* W₅V₃(110) surface (space group P4/mmm, tetragonal), 8.7 Å thick film: r2SCAN+SOC electron work function 4.85 eV